DFT (PBE) run on β-NiAl, (110) surface, 22.5 Å thin film finished: average nearest-neighbor distance = 2.486 angstrom, slab thickness between the outermost nuclei = 20.62 angstrom, minimum interatomic distance = 2.418 angstrom
DFT (PBE) run on NiRuSi4 (P4/mmm), (101) surface, 12.8 Å thin film finished: average nearest-neighbor distance = 2.331 angstrom, slab thickness between the outermost nuclei = 10.85 angstrom, minimum interatomic distance = 2.282 angstrom
DFT (PBE) run on WTiN (P3m1), (11-20) surface, 4.5 Å thin film finished: average nearest-neighbor distance = 1.999 angstrom, slab thickness between the outermost nuclei = 2.967 angstrom, minimum interatomic distance = 1.926 angstrom
DFT (PBEsol) run on L10 PdNi (P4/mmm), (110) surface, 9.4 Å film finished: average nearest-neighbor distance = 2.540 angstrom, slab thickness between the outermost nuclei = 7.613 angstrom, minimum interatomic distance = 2.488 angstrom